Compound, Space group, System, Theory, Volume per atom [Å³ per atom]
rhombohedral Zr₂CN, R3̄m, +1% (0001) biaxial strain, SevenNet-0 (machine-learned potential), 12.9